r2SCAN+rVV10 run on θ-TaN(0001), with a full layer of NH in the places of the next N, reaction N-H* + HfCl4 → N-HfCl3* + HCl (first ligand exchange), cell cross-section 0.89 nm² parallel to the surface (remark: not checked against measurements; its electronic state is in doubt) finished: binding energy before reaction (negative if bound) = -1.57 eV, ΔE_rxn from the separated reactants to the adsorbed products, prior to desorption = -1.66 eV, E_des of the gaseous product = 0.47 eV
LAK on r2SCAN geometries run on amorphous In-Ga-Zn oxide (In:Ga:Zn = 5:1:6), O atom (bonded to 4 Zn; 2.77 Å from the defect) at interstitial H (charge -1; as H on metal; nearest metals Zn at 1.7 Å, In at 2.0 Å, In at 2.8 Å, In at 3.0 Å and Zn at 3.1 Å) (remark: such values missed their lab check; a learned potential made the glass; usually not the lowest form at this charge; the sign means little, as η is near 1) finished: nuclear quadrupole coupling constant C_Q of ¹⁷O = 1.64 MHz
transition-state theory on optB88-vdW//r2SCAN+rVV10 run on bare Mo(110) slab, bis(ethylbenzene)molybdenum adsorbed on a full inhibitor layer of butanal (bound by butanal → C4H7O* + ½ H2; 5.9 per nm²), cell footprint 1.54 nm² (remark: not checked against measurements; with estimated vibrations) finished: log10[k_des,mol (s⁻¹)] at 150 °C = 9.4, log10[k_des,mol (s⁻¹)] at 250 °C = 11.2, log10[k_des,mol (s⁻¹)] at 350 °C = 12.3
ωB97M-V/SMD//B3LYP-D4 run on aqueous reaction H2O + Si(OH)3(OSiF2(OSi(OH)3)) → Si(OH)4 + Si(OH)3(OSiF2(OH)), 1 M in pure H2O, no dissociation, no explicit solvent waters (remark: checked against only a few measurements) finished: free-energy change ΔG from reactants to products at 25 °C = 4.5 kJ mol⁻¹, electronic reaction energy ΔE = 34.1 kJ mol⁻¹
HSE06 run on alpha-aluminum oxide (space group R-3c), (C_O + N_O) complex, charge 0, spin 1/2, about C1 symmetry, nucleus: N with 1 C at 1.54 Å and 3 Al at 1.84 to 1.95 Å, part of the defect, 1.54 Å from the atom with the most spin finished: p-projected spin magnetization within the atom's PAW sphere = 0.047 electrons
rev-vdW-DF2 run on stepped Ir(211) with one Ir atom at a depth of 0.7 Å replaced by Al finished: z(Al) − z(top atoms of clean surface) = -0.62 Å, off-center displacement of Al = 0.14 Å, shortest Al–Ir distance = 2.61 Å, atoms-in-molecules (AIM) charge of aluminum = 1.92 e, max. host atom displacement = 0.09 Å
HSE06 on r2SCAN geometries run on amorphous In-Ga-Zn oxide (In:Ga:Zn = 1:1:2), Ga atom (bonded to 4 O; 3.86 Å from the defect) at interstitial H (charge -1; as H on metal; nearest metals In at 1.8 Å, In at 1.9 Å, Zn at 2.2 Å, Zn at 2.9 Å and Zn at 3.2 Å) (remark: such values missed their lab check; a learned potential made the glass; usually not the lowest form at this charge; includes a lasting rearrangement of the glass) finished: ⁷¹Ga quadrupolar coupling constant C_Q = -15.3 MHz
HSE06-D3(BJ)//r2SCAN+rVV10 with a CCSD(T) cluster correction run on α-quartz SiO2(0001) with 9.7 geminal silanols per nm², etch step (*O)2SiF2 + CH3F(g) → (*O)SiF3 + *OCH3 (CH3F breaking the Si-O back bond), 1.44 nm² cell (remark: r2SCAN+rVV10 missed its lab check on barriers) finished: activation energy from the adsorbed state = 3.55 eV, relative TS energy (separated reactants = 0) = 3.14 eV, reverse barrier from an intermediate = 1.62 eV
RPBE-D3//r2SCAN+rVV10 run on HNEt2 adsorbed on Si(100)-(2×1), with one H on each dimer atom, 0.85 intact molecules per nm² (remark: not checked against measurements) finished: adsorbate binding energy E_b (more negative = stronger binding) = -0.34 eV
RPBE//rev-vdW-DF2 run on the reaction CCHCCHCO* → CHCCHC* + CO* on Co(0001) finished: forward barrier E_a,fwd, referenced to the adsorbed reactant = 0.37 eV
HSE06 on r2SCAN geometries run on amorphous In2O3, O atom (bonded to 4 In; 3.35 Å from the defect) at interstitial H (charge -1; as a hydroxyl; nearest metals In at 2.9 Å, In at 2.9 Å, In at 2.9 Å, In at 3.0 Å and In at 3.0 Å) (remark: such values missed their lab check; a learned potential made the glass; it may ionize in a larger cell; metals trap two of the electrons, and in HSE06 such forms are almost never as stable as charge +1; includes a lasting rearrangement of the glass; the sign means little, as η is near 1) finished: nuclear quadrupole coupling constant C_Q of ¹⁷O = -2.59 MHz
r2SCAN run on amorphous multicomponent oxide with In, Ga and Zn cations in a mole ratio of 1:1:4, O atom (neighbours Ga at 1.83 Å (which has 3 O), Zn at 1.90 Å (4 O), Zn at 2.02 Å (5 O); 2.44 Å from the defect) at an O vacancy holding one H (charge -1; as H on metal; the missing O was bonded to 2 Ga and 1 Zn; nearest metals Ga at 1.8 Å, Zn at 1.9 Å, Ga at 2.7 Å, Ga at 3.1 Å and Ga at 3.4 Å) (remark: such values missed their lab check; a learned potential made the glass; it may ionize in a larger cell; metals trap two of the electrons, and in HSE06 such forms are almost never as stable as charge +1; the sign means little, as η is near 1) finished: nuclear quadrupole coupling constant C_Q of ¹⁷O = 2.73 MHz, asymmetry parameter of the nuclear quadrupole interaction = 0.91
PBEsol on r2SCAN+rVV10 geometries run on isolated slab with 2 metal-atom layers built from bulk ferroelectric Pca21 HfO2 in the (111) orientation, polar axis along c, 4 H2O adsorbed on each surface and 1 H⁺ transferred from the positive to the negative surface per 45 Å² cell (remark: not checked against measurements; some molecules are loosely bound and turn easily; sensitive to the arrangement of H) finished: vacuum level on the side the polarization points toward minus that on the opposite side = 0.98 eV
B2GP-PLYP-D3(BJ)//ωB97X-D3(BJ) run on Br⁻ formation from gaseous VBr2 by electron-induced ion-pair dissociation, leaving VBr⁺ (remark: not checked against measurements) finished: E_th (thermochemical, 0 K) = 8.23 eV
ωB97X-D3(BJ) run on gaseous GeH3I⁻, doublet, anion of: iodogermane finished: ZPE = 0.557 eV, lowest harmonic wavenumber ν̃_min = 97 cm^-1, ω_max (harmonic) = 2024 cm^-1
RPBE//rev-vdW-DF2 run on the reaction SiN(C(CH3)(NCH3))(CH3)* → Me-amd* + Si* on Ni(111), Me-amd: N,N'-dimethylacetamidinate finished: forward barrier E_a,fwd, referenced to the adsorbed reactant = 0.80 eV
transition-state theory on RPBE//r2SCAN+rVV10 run on hydroxylated m-ZrO2(-111) with 4.5 bridging OH groups per nm², reaction O-Zr(NMe2)3* → O-Zr(NMe2)(NMeCH2)* + HNMe2 (hydrogen transfer between ligands; following O-H* + Zr(NMe2)4 → O-Zr(NMe2)3* + HNMe2; the grafted Zr is bonded to two O of the surface), cell cross-section 1.33 nm² parallel to the surface (remark: not checked against measurements; the products lie above the transition state) finished: log10(k/s⁻¹) at 100 °C = -6.5, log10(k/s⁻¹) at 200 °C = -2.5, log10(k/s⁻¹) at 300 °C = 0.2, log10(k/s⁻¹) at 400 °C = 2.0
HSE06+D3(BJ)//r2SCAN+rVV10 run on Mo_2/ML-MoTe2 (ML = monolayer), lowest-lying isomer found, unreacted with the support (remark: the same calculation in r2SCAN+rVV10 missed its lab check; rests on an intact structure that is metastable against reacting with the surface) finished: average binding energy per atom of the supported cluster, free-atom reference (positive = bound) = 2.16 eV
r2SCAN+rVV10 run on regular Si–Si bond near the Si(001)/Si4O5N2 interface, 0.1 Å into the amorphous Si4O5N2 from interface 2, total charge 0, reaction: among the atoms of Si-Si + H2O, a step that breaks Si-Si and O-H and forms Si-H, Si-O and Si-H (remark: one path at one site in one model; a more direct path may be much lower; not checked against measurements) finished: E_a,fwd = 2.03 eV, reverse barrier = 0.65 eV
optB88-vdW//r2SCAN+rVV10 run on bare Ru(0001) slab, tetrakis(ethylmethylamido)hafnium adsorbed on a full inhibitor layer of (dimethylamino)trimethylsilane (bound by SiMe3(NMe2) → SiC5H14N* + ½ H2; 1.9 per nm²), less one molecule per cell,, cell footprint 1.57 nm² (remark: not checked against measurements; the inhibitors move aside, over an unknown barrier) finished: molecular E_ads, negative for exothermic adsorption = -2.33 eV
ωB97M-V/SMD//B3LYP-D4 with 12 explicit outer waters run on the aqueous equilibrium C10H14N2O8²⁻ ⇌ C10H13N2O8³⁻ + H⁺, ligand, in any protonation state: ethylenediaminetetraacetate (remark: the method's mean absolute error on like measurements is 1.1 log units) finished: ionisation constant pKa at 25 °C = 10.1, ΔG°_rxn(25 °C) = 57.5 kJ mol⁻¹
HSE06 on r2SCAN geometries run on amorphous In-Ga-Zn oxide (In:Ga:Zn = 2:1:3), Zn atom (bonded to 4 O; 3.56 Å from the defect) at an O vacancy holding one H (charge +1; as H on metal; the missing O was bonded to 1 In and 2 Zn; nearest metals Zn at 2.0 Å, Zn at 2.2 Å, In at 2.5 Å, Zn at 3.0 Å and In at 3.1 Å) (remark: such values missed their lab check; a learned potential made the glass) finished: zinc-67 quadrupolar coupling C_Q = 20.9 MHz
PBEsol run on zinc-blende InAs (space group F-43m), F on As's site, charge +2, F relaxed off the site (remark: the host's gap nearly or wholly closes in this functional; rough, as a distortion around the defect is nearly unstable) finished: minimum principal value of the onsite force-constant tensor Φ_ii of the fluorine atom = 1.0 eV/Å², on-site force constant of F along the intermediate principal axis = 2.4 eV/Å², on-site force constant of F along the stiffest direction = 6.1 eV/Å²
PBE0-D3(BJ) on r2SCAN+rVV10 geometries run on organosilicate glass (SiCOH) with one methyl group to three Si (modelled as Si30C10O55H30), one Kr atom, at one cell's lowest site, centred 2.62 Å from the nearest atom of the undisturbed glass, closest contact Kr to H 2.92 Å (remark: not checked against measurements; the glass is a bond-switching model) finished: ΔE_sol (free gas → dissolved state, negative if exothermic) = -0.23 eV
CCSD(T)//ωB97X-D3(BJ) run on SbO2 + F⁺ + 2e⁻ channel in the electron ionization of gas-phase SbO2F (remark: not checked against measurements) finished: E_th (thermochemical, 0 K) = 21.24 eV
transition-state theory with Eckart tunneling on ωB97M-V//ωB97X-D3(BJ) run on gas-phase ligand exchange TiCpCl3 + Al(CH3)3 → Ti(CH3)CpCl2 + Al(CH3)2Cl (remark: not checked against measurements; overstated, as the saddle lies below the reactants) finished: log₁₀ of the second-order rate constant (cm³ molecule⁻¹ s⁻¹) in the infinite-pressure limit at 100 °C = -17.3, log₁₀ of the second-order rate constant (cm³ molecule⁻¹ s⁻¹) in the infinite-pressure limit at 200 °C = -17.2, log₁₀ of the second-order rate constant (cm³ molecule⁻¹ s⁻¹) in the infinite-pressure limit at 300 °C = -17.1, log₁₀ of the second-order rate constant (cm³ molecule⁻¹ s⁻¹) in the infinite-pressure limit at 400 °C = -16.9
DD-PBE0 on HSE06 geometries run on β-Si3N4 (space group P63/m), C on Si's site next to a vacancy of N, charge 0, spin 1/2, on the N site with 3 Si at a mean 1.73 Å, about Cs symmetry, nucleus: Si with 3 N at 1.76 to 1.79 Å, 3.34 Å from the atom with the most spin (remark: the isotropic part lacks core polarization) finished: isotropic ²⁹Si hyperfine parameter A_iso = -20.1 MHz, axial spin-dipolar term b of the ²⁹Si A-tensor (A∥ = a_iso + 2b) = -1.46 MHz
scalar-relativistic r2SCAN run on isolated neutral Mo–Ru atom pair, projectile: Mo, target: Ru at rest, energy: lab frame, scattering: classical, potential: repulsive part, state: lowest found (remark: not checked against measurements) finished: nuclear stopping cross-section S_n(E) at E = 195 eV = 427 eV Å², nuclear stopping cross-section S_n(E) at E = 585 eV = 869 eV Å², nuclear stopping cross-section S_n(E) at E = 1949 eV = 1720 eV Å², nuclear stopping cross-section S_n(E) at E = 5848 eV = 2750 eV Å²
PBE0-D3(BJ)/SMD//B3LYP-D4 run on aqueous cleavage of the Si-N bond of Si(NH2)3-N(SiH3)2 (a cluster model of silicon nitride) by NH2OH (by its O), 3 extra explicit H2O, [etchant] = 1 M, associative pathway (remark: this method missed its lab check) finished: Gibbs energy change ΔG for forming the prereaction complex from the separated reactants at 25 °C = 13.6 kJ mol⁻¹, ΔG‡(TS1) vs. separated reactants (Si–O formation, 25 °C) = 66.3 kJ mol⁻¹, G_rel of the 1st intermediate (adduct, T = 25 °C, referenced to separated reactants) = 4.5 kJ mol⁻¹, Gibbs free energy of the second transition state (H transfer) relative to the separated reactants at 25 °C = 30.3 kJ mol⁻¹, relative Gibbs energy of the adduct INT2 (25 °C, separated reactants as zero) = 29.4 kJ mol⁻¹, Gibbs free energy of TS3 (Si-O bond formation) relative to the separated reactants at 25 °C = 66.4 kJ mol⁻¹
DD-RSH-CAM run on 2H-tungsten diselenide (space group P63/mmc), Ga_W (remark: this method missed its lab check on levels) finished: ZPL energy for electron capture by the 0 charge state = 0.95 eV, relaxation energy E_rel (electron capture, initial charge 0) = 0.07 eV, peak emission energy E_em for electron capture at charge 0 (if radiative) = 0.88 eV, full width at half maximum of the emission band at 300 K for electron capture at charge 0 = 0.14 eV
ωB97X-D3(BJ) run on MoCl5 + AlI3 → MoCl4I + AlClI2 (gas-phase ligand exchange) finished: distance between the Mo and Cl atoms of the reacting bond in the first reactant = 2.28 Å, Mo–Cl Mayer bond order in the first reactant (reacting bond) = 1.13, net charge on the Mo atom in reactant 1 by Hirshfeld partitioning = 0.65 e, Al–I interatomic distance for the bond undergoing reaction in the second reactant = 2.43 Å, Mayer bond order of the reacting Al-I bond in the second reactant = 1.29, Hirshfeld charge on Al in the second reactant = 0.35 e
r2SCAN run on two-Si-backed N dangling-bond trap near the Si2N2O-on-Si(001) interface, 0.9 Å into the amorphous Si2N2O from interface 1, total charge 0, reaction: N-H → bare N + H in a nearby bond (remark: one path at one site in one model; the bonds that change differ from those named; only H's modes are counted; not checked against measurements) finished: ZPE correction to the forward barrier (H) = -0.148 eV, ΔE_ZPE‡ (forward, D) = -0.105 eV, change in reverse barrier height due to zero-point energy, H case = -0.068 eV, zero-point vibrational energy correction to the reverse activation barrier, deuterium isotope = -0.048 eV, ΔZPE of reaction for H = -0.080 eV, zero-point energy contribution to ΔE of reaction, with deuterium = -0.056 eV